1. delta3-MoN: BEEF-vdW N(E) within ~0.4 eV of E_F 0.415 states/eV per atom
2. V3Ni2 (space group C2/c): PBEsol N(E) within ~0.4 eV of E_F 1.202 states/eV per atom, frequency of the highest optical mode at Γ in the computed cell 322.8 1/cm
3. Zr2Nb3CrN6 (space group No. 156), ferromagnetic: PBEsol N(E) within ~0.4 eV of E_F 0.413 states/eV per atom, spin polarisation near the Fermi level -4.59 %, highest spin magnetic moment among all atomic sites 1.898 μ_B
4. HfPtVS6 (space group No. 162): r2SCAN+D3(BJ) N(E) within ~0.4 eV of E_F 0.291 states/eV per atom, spin polarisation near the Fermi level 81.44 %, highest spin magnetic moment among all atomic sites 1.200 μ_B, energy per atom referenced to the P312 atomic arrangement -17.35 meV per atom